Compound	Space group	Method	Result
K2TeClF5	P21/c	DFT (r2SCAN)	G-modulus 9.3 GPa; E 24.0 GPa; Poisson's ratio 0.29; volumetric mass density 3.16 g/cm³; hydrostatic bulk modulus 19.1 GPa; universal elastic anisotropy index 1.0
PuPbNa2Cl8	No. 10	r²SCAN+U	V/N 29.4 Å3/atom